Task: estimate the r2SCAN+rVV10 result for Mg/Ta co-substituted wurtzite AlN with cation-site fractions of 16.7% Mg and 8.33% Ta ((0001) film, 0% biaxial strain, one Al36Mg8Ta4N48 SQS, single-domain) (remark: not checked against measurements).
Answer: second-order elastic constant C11 340 GPa, second-order elastic constant C12 134 GPa, second-order elastic constant C13 113 GPa, second-order elastic constant C33 285 GPa and second-order elastic constant C44 104 GPa

Q: What does GGA-PBEsol give for wurtzite-structure AlN with 8.33% of its cation sites occupied by Lu ((0001) film, -2% biaxial strain, one Al44Lu4N48 SQS, single-domain) (remark: not checked against measurements)?
A: The second-order elastic constant C11 is 370 GPa, the second-order elastic constant C12 is 161 GPa, the second-order elastic constant C13 is 121 GPa, the second-order elastic constant C33 is 354 GPa and the second-order elastic constant C44 is 92 GPa.